DFT results

| formula | space group | theory | calculated E_g [eV] |
|---|---|---|---|
| Ta3VW4 | P4/mmm | r2SCAN | 0.00 |